Simulation summary

Calculations on a free-standing (010) film of 6 cation layers cut from antipolar orthorhombic (Pbca) ZrO2 (indexed on a 10.1 × 5.3 × 5.1 Å cell, with 2 × (O replaced by 2 F) on each face per 51 Å² cell) with r2SCAN+rVV10 (remark: not checked against measurements; the bare film is only metastable) yield a reaction energy relative to the bare film per O replaced by 2 F, consuming HF and releasing H2O (negative if favorable) of -3.047 eV and a ΔIP vs. bare film (bulk VBM reference, mean of both surfaces) of -0.61 eV.
Calculations on gaseous Ca(OH) (name: hydroxocalcium) with binary-encounter-Bethe (BEB) theory on G0W0 levels//ωB97X-D3(BJ) (remark: not checked against measurements) yield a total electron ionization cross section at 50 eV of 6.95 Å², a total electron ionization cross section at 70 eV of 6.68 Å², a total electron ionization cross section at 100 eV of 6.08 Å², a total electron ionization cross section at 200 eV of 4.51 Å², a total electron ionization cross section at 500 eV of 2.55 Å² and a total electron ionization cross section at 1000 eV of 1.52 Å².
Calculations on a gain peak (mostly the antisymmetric N-C stretch of CH3 bonded to N) in the infrared difference spectrum (after less before, reacting groups only, field normal to the surface, 20 cm-1 line width) of the step SiMe3(NMe2) → SiMe3* + NMe2* on bare monoclinic HfO2(-111) (1.3 nm² cell) with r2SCAN+rVV10 (remark: not checked against measurements; the product may have lower forms) yield an increase in IIR per cell, reported as one line of the same peak amplitude of 1.4 km/mol.
With r2SCAN on r2SCAN+rVV10 geometries, we obtain for a Si atom (bonded to 3 H and Si, and to N of the surface) of intact adsorbed Si2H6 on clean (100) facet of the cubic polymorph of TaN (distorted structure) (coverage = 0.65/nm2) (remark: the thin slab distorts; the surface is metastable, as it has a lower form; at best metastable, as a reacted form is lower) a Q_Bader of Si (ground state) of 1.93 e, a QTAIM charge of Si in the presence of the core hole, including the hole's charge of 0.84 e and a gain in QTAIM electron population of the adsorbate due to the core hole (exaggerates the charge transfer) of 0.94.
With HSE06 hybrid DFT, we obtain for polar orthorhombic (Pca21) ZrO2 with La on 12.5% of the cation sites and W on 6.25% of the cation sites (zero stress, one Zr26La4W2O64 special quasirandom structure (SQS)) (remark: not checked against measurements) a calculated energy gap (counting any defect levels) of 4.10 eV.
With LAK on r2SCAN geometries, we obtain for an In atom (bonded to 6 O at 2.11 to 2.31 Å) in a-In-Ga-O (cation ratio In:Ga = 3:1) (quenched sample no. 8, free of defects) (remark: such values missed their lab check, which had only other elements; a learned potential made the glass) a ¹¹⁵In NQCC (C_Q) of 126 MHz.
With r2SCAN meta-GGA, we obtain for an O atom (bonded to 2 Ga and 1 Zn; 3.17 Å from the defect) at interstitial H (charge +1; as a hydroxyl; nearest metals Ga at 2.4 Å, In at 2.6 Å, Zn at 2.7 Å, Ga at 2.9 Å and Zn at 3.4 Å) in a-InGaZnO4 (low density, 5.24 g/cc) (remark: not checked against measurements; a learned potential made the glass; without the cell's charged background, about 0.2 eV higher per unit of positive charge; with the core hole its sign may differ) an initial-state contribution to the O 1s binding energy shift from the average over O atoms in the defect-free film of 0.26 eV and an initial-state chemical shift of the O 1s XPS binding energy from the same atom's defect-free value of 0.21 eV.
Calculations on a vacant Si site near the boundary between HfSiO4 and a Si(001) substrate (0.4 Å into the Si from interface 1, the upper (001) face of Si against HfSiO4, at a site bonded to 2 O + 2 Si) with HISS (remark: one site in one model; one charge is only metastable; includes a wider rearrangement of the stack; not converged with the cell's size; the same calculation in HSE06 missed its lab check) yield a Fermi energy relative to the Si VBM at which charge states 0 and -1 are equally stable of 1.76 eV and a Fermi energy relative to the Si VBM at which charge states 0 and -2 are equally stable of 1.50 eV.
Calculations on a Ga atom (bonded to 4 O at 1.80 to 1.99 Å) in a-Ga-Zn-O (cation ratio Ga:Zn = 2:1) (quenched sample no. 4, free of defects) with r2SCAN with semicore states (remark: such values missed their lab check; a learned potential made the glass) yield a quadrupole interaction constant C_Q of the ⁷¹Ga nucleus of 29.6 MHz.
With r2SCAN meta-GGA, we obtain for an In atom (with a share of the trapped electrons; neighbours O at 2.09, 2.11 and 2.13 Å; nearest metal Zn at 2.74 Å; 1.59 Å from the defect) at an O vacancy (charge 0; the missing O was bonded to 2 In and 1 Zn; nearest metals In at 1.6 Å, Zn at 1.6 Å, In at 2.1 Å, Zn at 2.9 Å and Zn at 3.2 Å) in a-In-Zn-O (cation ratio In:Zn = 1:2) (remark: such values missed their lab check, which had only other elements; a learned potential made the glass) a ¹¹⁵In NQCC (C_Q) of -103 MHz and a ηQ of 0.45.
Calculations on Ru substituting for Si at the coincidence interface of Si-terminated CoSi2(111) with Ta-terminated WC-type TaN(0001) (substituting for Si 2.4 Å from the interface plane, one solute atom per 0.86 nm², matched at 7:12 surface cells, rotated by 10.9°, TaN strained by -2.2% and -2.2%) with r2SCAN meta-GGA (remark: not checked against measurements; an idealized interface, with no sites tried inside the TaN; may depend strongly on the coverage) yield a segregation energy relative to a substitutional site in bulk CoSi2 (negative = favorable segregation) of 0.50 eV.
With PBEsol + SOC + Landauer transport, we obtain for Ru at the Σ5 (310)[001] symmetric tilt grain boundary in bcc W (substituting for W, 6.3 solute atoms per nm²) (remark: the same calculation in r2SCAN missed its lab check on pure metals' clean boundaries; the solute changed the boundary's structure; the functionals differ widely on the added resistance; may not be converged) a ΔγGB (specific resistance change from the clean GB) of 0.080 fΩ m², an area-normalized resistance of 1.32 fΩ m², an average electron reflection coefficient of 51.7 % and a Landauer–Büttiker conductance per unit area of 0.3901 ×10¹⁵ S/m².
Calculations on AuSn (space group P63/mmc) (NiAs-type structure, in tension along [0001], other stresses relaxed) with RPBE (remark: the same calculation in r2SCAN missed its lab check) yield an ideal strength in tension (first peak of the true stress vs. strain curve) of 2.92 GPa.
With r2SCAN+rVV10, we obtain for the etch step (*CH2)2(*O)SiF + H(g) → (*CH2)2SiF• + *OH (H• breaking the Si-O back bond, from the O side; CH2 in place of two of the site's O neighbours) on (101) surface of α-cristobalite SiO2 with a single-silanol density of 4.9 nm⁻² (A_cell = 1.63 nm²) a vibrational zero-point correction to ΔE‡ with respect to the pre-reaction adsorption complex of 0.02 eV, a change in zero-point energy from the separated reactants to the transition state of 0.05 eV, a ΔZPE_ads (before reaction) of 0.03 eV and a ΔE_ZPE for forming the product from the separated reactants of 0.22 eV.
Calculations on SiH3N(CH3)2(ads) → SiH2N(CH3)2(ads) + H(ads) on NbSi2(10-12) (Si termination, Si precoverage 13.7 nm⁻²) (slab cell with a surface area of 1.53 nm²) with rev-vdW-DF2 (remark: this method missed its lab check on clean surfaces' barriers; the layer has a lower arrangement that the search missed; the barrier may be too high, as the path starts above the reactants' lowest state) yield a TS energy vs. gas-phase reactant of -0.06 eV.
Calculations on the etch step (*C)2(*CH)CH + HCl(g) → (*C)(*CH)CHCl + *CH (HCl breaking the C-C back bond) on C(100)-(2×1):H diamond with one H per dimer C (A_cell = 1.01 nm²) with transition-state theory on HSE06-D3(BJ)//r2SCAN+rVV10 with a ωB97M-V cluster correction (remark: r2SCAN+rVV10 missed its lab check on barriers) yield a decadic logarithm of the barrier-crossing frequency per vacant site in s⁻¹ from the gas at 1 Torr and 25 °C of -69.5, a decadic logarithm of the barrier-crossing frequency per vacant site in s⁻¹ from the gas at 1 Torr and 250 °C of -38.6, a decadic logarithm of the barrier-crossing frequency per vacant site in s⁻¹ from the gas at 1 Torr and 600 °C of -22.1 and a log10 k (k in s⁻¹, reaction from the adsorbed state, 25 °C) of -63.1.
With r2SCAN on r2SCAN+rVV10 geometries, we obtain for an O atom (bonded to Mo) of intact adsorbed MoO2Cl2 on Pd(111) (clean surface) (coverage = 0.95/nm2) (remark: at best metastable, as a reacted form is lower) a Q_Bader of O (ground state) of -0.76 e, a QTAIM charge of O in the presence of the core hole, including the hole's charge of -0.58 e and a gain in QTAIM electron population of the adsorbate due to the core hole (exaggerates the charge transfer) of 0.91.
Calculations on held-flat layered hexagonal Zn0.67Mg0.33O with S on the anion site at 2.08% occupancy (zero stress, one Zn32Mg16O47S special quasirandom structure (SQS)) with r2SCAN+rVV10 yield a mean atomic charge of Zn from Bader analysis of 1.29 e, a mean atomic charge of Mg from Bader analysis of 1.74 e, a mean atomic charge of O from Bader analysis of -1.45 e and a mean atomic charge of S from Bader analysis of -1.11 e.
Calculations on the gas-phase oxygen transfer Mo(EtCp)2 + N2O → MoO(EtCp)2 + N2 with ωB97X-D3(BJ) yield a Mo-O distance (new bond, first product) of 1.70 Å, a Mayer bond index for the Mo-O bond formed in the first product of 1.97 and a Hirshfeld charge q(Mo) in the first product of 0.52 e.
Calculations on cubic diamond (Fd-3m) with 1.56% substitution of C by In (dopant density 2.8×10²¹ cm⁻³) (periodic neutral impurities, r2SCAN lattice of the undoped host, spin-orbit coupling neglected) with TASK on r2SCAN geometries (remark: not checked against measurements; its carriers are neither clearly free nor bound) yield a net magnetisation per impurity atom of 0.91 μ_B, a local magnetic moment of In of 0.17 μ_B and a moment carried by the atoms neighbouring indium of 0.34 μ_B.
With HSE06 on r2SCAN geometries, we obtain for an O atom (bonded to 1 In, 1 Ga and 1 Zn; 3.20 Å from the defect) at an O vacancy (charge +2; the missing O was bonded to 2 Ga and 1 Zn; nearest metals Zn at 2.0 Å, Ga at 2.3 Å, Ga at 2.6 Å, In at 3.0 Å and Ga at 3.7 Å) in amorphous In-Ga-Zn oxide (In:Ga:Zn = 1:4:1) (remark: such values missed their lab check; a learned potential made the glass; includes a lasting rearrangement of the glass) a C_Q (e²qQ/h) of ¹⁷O of 5.77 MHz.
Calculations on a surface Ta atom (bonded to 10 Ta, and to Ga of the adsorbate; level with the adsorbate-free surface's top heavy atom; one of 3 alike) beside the adsorbed product of the step GaMe3 → GaMe2* + Me* on Ta(110) (clean surface) (coverage = 0.81/nm2) with RPBE ΔSCF on r2SCAN+rVV10 geometries (remark: its lab check passed, but had no case like this; the product may have lower forms) yield a Ta 4f7/2 binding energy (referenced to the Fermi level, calibrated to one measured line) of 21.94 eV and a Ta 4f7/2 core-level shift with respect to the substrate line of 0.37 eV.
Calculations on Ta(CH3)3Cl2(a) → Ta(CH2)(CH3)2Cl2(a) + H(a) on Al-terminated Al3Ta(110) predosed to a coverage of 17.9 Ta atoms/nm² (slab cell with a surface area of 1.4 nm²) with optB88-vdW//rev-vdW-DF2 (remark: the same calculation in rev-vdW-DF2 missed its lab check on clean surfaces' barriers; it binds differently on the clean surface) yield a coverage-induced shift of the transition-state energy from its clean-surface value, both relative to the gas phase of -5.10 eV.
Calculations on an O atom (neighbours Zn at 1.89 Å (which has 3 O), Zn at 1.97 Å (4 O), Zn at 2.01 Å (4 O), In at 2.23 Å (4 O); 3.37 Å from the defect) at an O vacancy holding one H (charge 0; as H on metal; the missing O was bonded to 3 In; nearest metals In at 2.1 Å, In at 2.2 Å, In at 2.8 Å, In at 3.5 Å and Zn at 3.6 Å) in amorphous In-Zn oxide (In:Zn = 1:5) with r2SCAN meta-GGA (remark: not checked against measurements; a learned potential made the glass; it may ionize in a larger cell; this form is never the stable one in HSE06) yield a one-third of the trace of the ¹⁷O hyperfine tensor of -75.0 MHz, a ¹⁷O hyperfine tensor eigenvalue closest to zero of -64.0 MHz, a ¹⁷O hyperfine coupling Ayy (intermediate-magnitude principal value) of -65.0 MHz and a largest-magnitude principal value of the ¹⁷O hyperfine tensor of -97.0 MHz.